Computed values

[r2SCAN+rVV10] NiRh4Zn in C2/m, (010) face, 15.7 Å thick layer: calculated bandgap energy = 0.00 eV